First-principles data

[r2SCAN meta-GGA] hexagonal Ca-Ga-Sn compound Ca5Ga5Sn (P-6m2): absorption cross section per particle volume (C_abs/V) for a small sphere immersed in water, 400 to 700 nm = 15 μm²/μm³, absorption cross section per particle volume (C_abs/V) for a small sphere immersed in water, 700 to 1350 nm = 4.0 μm²/μm³
[r2SCAN meta-GGA] Ni2AuTe3 (P-3m1): absorption cross section per particle volume (C_abs/V) for a small sphere immersed in water, 400 to 700 nm = 17 μm²/μm³, absorption cross section per particle volume (C_abs/V) for a small sphere immersed in water, 700 to 1350 nm = 3.6 μm²/μm³
[r2SCAN meta-GGA] rhombohedral Fe-Pt compound Fe3Pt (R-3m): absorption cross section per particle volume (C_abs/V) for a small sphere immersed in water, 400 to 700 nm = 16 μm²/μm³, absorption cross section per particle volume (C_abs/V) for a small sphere immersed in water, 700 to 1350 nm = 5.1 μm²/μm³
[r2SCAN meta-GGA] hexagonal Rh-Zn compound RhZn3 (P63/mmc): absorption cross section per particle volume (C_abs/V) for a small sphere immersed in water, 400 to 700 nm = 25 μm²/μm³, absorption cross section per particle volume (C_abs/V) for a small sphere immersed in water, 700 to 1350 nm = 5.1 μm²/μm³
[r2SCAN+rVV10] orthorhombic SrZn2Sb2 (strontium zinc antimonide) (Amm2): absorption cross section per particle volume (C_abs/V) for a small sphere immersed in water, 400 to 700 nm = 4.6 μm²/μm³, absorption cross section per particle volume (C_abs/V) for a small sphere immersed in water, 700 to 1350 nm = 0.73 μm²/μm³
[r2SCAN meta-GGA] rhombohedral Ni-Cu compound Ni3Cu (R-3m): absorption cross section per particle volume (C_abs/V) for a small sphere immersed in water, 400 to 700 nm = 19 μm²/μm³, absorption cross section per particle volume (C_abs/V) for a small sphere immersed in water, 700 to 1350 nm = 3.6 μm²/μm³
[r2SCAN meta-GGA] tetragonal Mg-Ru-Al compound MgRuAl (I4mm): absorption cross section per particle volume (C_abs/V) for a small sphere immersed in water, 400 to 700 nm = 16 μm²/μm³, absorption cross section per particle volume (C_abs/V) for a small sphere immersed in water, 700 to 1350 nm = 6.4 μm²/μm³
[r2SCAN meta-GGA] orthorhombic V-Ru compound V2Ru (Cmcm): absorption cross section per particle volume (C_abs/V) for a small sphere immersed in water, 400 to 700 nm = 7.2 μm²/μm³, absorption cross section per particle volume (C_abs/V) for a small sphere immersed in water, 700 to 1350 nm = 3.4 μm²/μm³
[r2SCAN+U] LuPu2O4 (Fd-3m): absorption cross section per particle volume (C_abs/V) for a small sphere immersed in water, 400 to 700 nm = 12 μm²/μm³, absorption cross section per particle volume (C_abs/V) for a small sphere immersed in water, 700 to 1350 nm = 6.8 μm²/μm³
[r2SCAN meta-GGA] tetragonal Ca-Ga-Al compound Ca2GaAl7 (P4mm): absorption cross section per particle volume (C_abs/V) for a small sphere immersed in water, 400 to 700 nm = 8.2 μm²/μm³, absorption cross section per particle volume (C_abs/V) for a small sphere immersed in water, 700 to 1350 nm = 4.8 μm²/μm³
[r2SCAN meta-GGA] tetragonal Sr-Pd-Zn-Al compound Sr2Pd4Zn3Al (P-4m2): absorption cross section per particle volume (C_abs/V) for a small sphere immersed in water, 400 to 700 nm = 30 μm²/μm³, absorption cross section per particle volume (C_abs/V) for a small sphere immersed in water, 700 to 1350 nm = 4.5 μm²/μm³
[r2SCAN meta-GGA] Sc2Mg5Zn (Amm2): absorption cross section per particle volume (C_abs/V) for a small sphere immersed in water, 400 to 700 nm = 21 μm²/μm³, absorption cross section per particle volume (C_abs/V) for a small sphere immersed in water, 700 to 1350 nm = 5.2 μm²/μm³
[r2SCAN meta-GGA] cubic Ca-Pd-Cu compound Ca2PdCu (Fm-3m): absorption cross section per particle volume (C_abs/V) for a small sphere immersed in water, 400 to 700 nm = 39 μm²/μm³, absorption cross section per particle volume (C_abs/V) for a small sphere immersed in water, 700 to 1350 nm = 5.0 μm²/μm³
[r2SCAN meta-GGA] orthorhombic Sr-Pt-In compound SrPt2In3 (Cmcm): absorption cross section per particle volume (C_abs/V) for a small sphere immersed in water, 400 to 700 nm = 17 μm²/μm³, absorption cross section per particle volume (C_abs/V) for a small sphere immersed in water, 700 to 1350 nm = 5.7 μm²/μm³
[r2SCAN meta-GGA] Pd3Ag (I4/mmm): absorption cross section per particle volume (C_abs/V) for a small sphere immersed in water, 400 to 700 nm = 18 μm²/μm³, absorption cross section per particle volume (C_abs/V) for a small sphere immersed in water, 700 to 1350 nm = 3.8 μm²/μm³
[r2SCAN meta-GGA] rhombohedral Zr-Ga-Al compound Zr2GaAl3 (R-3m): absorption cross section per particle volume (C_abs/V) for a small sphere immersed in water, 400 to 700 nm = 11 μm²/μm³, absorption cross section per particle volume (C_abs/V) for a small sphere immersed in water, 700 to 1350 nm = 3.5 μm²/μm³